When rhombohedral sodium potassium niobium oxide (NaKNb2O6) (R3) is calculated with WC, the atomic volume is 12.7 Å³/atom.